triclinic Zn6Ge3Se5S7 in P1 | r2SCAN with independent particles and HSE06's gap, at 589 nm | birefringence at 589 nm, if that lies below the direct gap: 0.034 | refractive index at 589 nm, if that lies below the direct gap: 2.67
schiavinatoite (NbBO4) | r2SCAN with independent particles and HSE06's gap, at 589 nm | birefringence at 589 nm, if that lies below the direct gap: 0.068 | refractive index at 589 nm, if that lies below the direct gap: 2.30
orthorhombic MgSnSeBr2 in Cmcm | r2SCAN+rVV10 with independent particles and HSE06's gap, at 589 nm | birefringence at 589 nm, if that lies below the direct gap: 0.108 | refractive index at 589 nm, if that lies below the direct gap: 2.45
cubic cadmium peroxide | r2SCAN with independent particles and HSE06's gap, at 589 nm | birefringence at 589 nm, if that lies below the direct gap: 0.000 | refractive index at 589 nm, if that lies below the direct gap: 1.95
Sb4O5Br2 in P21/c | r2SCAN with independent particles and HSE06's gap, at 589 nm | birefringence at 589 nm, if that lies below the direct gap: 0.136 | refractive index at 589 nm, if that lies below the direct gap: 2.31
alpha-TeO2 in P41212 | r2SCAN with independent particles and HSE06's gap, at 589 nm | birefringence at 589 nm, if that lies below the direct gap: 0.126 | refractive index at 589 nm, if that lies below the direct gap: 2.29
orthorhombic strontium mercury titanium oxide Sr5Hg7Ti12O36 in Immm | r2SCAN with independent particles and HSE06's gap, at 589 nm | birefringence at 589 nm, if that lies below the direct gap: 0.038 | refractive index at 589 nm, if that lies below the direct gap: 2.59
trigonal cadmium metaarsenate (CdAs2O6) in P-31m | r2SCAN with independent particles and HSE06's gap, at 589 nm | birefringence at 589 nm, if that lies below the direct gap: 0.052 | refractive index at 589 nm, if that lies below the direct gap: 1.92
monoclinic CdSiSe2S in C2/m | r2SCAN with independent particles and HSE06's gap, at 589 nm | birefringence at 589 nm, if that lies below the direct gap: 0.108 | refractive index at 589 nm, if that lies below the direct gap: 2.46
orthorhombic CsMoAsO6 in Pnma | r2SCAN with independent particles and HSE06's gap, at 589 nm | birefringence at 589 nm, if that lies below the direct gap: 0.118 | refractive index at 589 nm, if that lies below the direct gap: 2.30